Computed values

[PBEsol] brownmillerite Sr2In2O5 (Ima2), uniaxial [100] strain of -1.6% (remark: doubtful): static dielectric constant ε_0 = 13.4
[PBEsol] ordered Mg0.5Hg0.5S (P-4m2) (remark: doubtful): static dielectric constant ε_0 = 12.1
[r2SCAN] TiO2 (Pmmn): static dielectric constant ε_0 = 28.1; vs experimental value: TiO2 (rutile, P42/mnm): static permittivity 100 (298 K)
[PBEsol] SrGa2O4 (P21): static dielectric constant ε_0 = 10.2; vs experimental value: SrGa2O4 (P21/c): static permittivity 9.2 (ceramic, microwave frequency, sintered at 1275 C)
[r2SCAN] K2Li4LaAcAs4 (C2/m), +1% biaxial strain in the (001) plane: static dielectric constant ε_0 = 18.6
[PBEsol] Sr2CdH6 (Fm-3m), at the lattice parameters of Ba2CdH6 (remark: doubtful: two programs disagree under PBEsol): static dielectric constant ε_0 = 103.7
[r2SCAN] NaAuPbTe2 (P2/c): static dielectric constant ε_0 = 19.6
[GAM] CaCdAsH (P6_3mc), uniaxial [11-20] strain of +1.5% (remark: doubtful): static dielectric constant ε_0 = 24.3
[PBEsol] LaLuO3 (Pnma), -1% uniaxial strain along [100]: static dielectric constant ε_0 = 35.4; vs experimental value: unstrained LaLuO3 (perovskite, Pnma): static permittivity 22 (single crystal)
[PBEsol] ScInS2 (P63/mmc) (remark: doubtful): static dielectric constant ε_0 = 42.4
[r2SCAN+D3(BJ)-ATM] wurtzite MgSe, under biaxial strain of +2% in the (0001) plane: static dielectric constant ε_0 = 6.9
[r2SCAN] LiBiOSe (P4/nmm), under biaxial strain of -2.25% in the (001) plane: static dielectric constant ε_0 = 54.7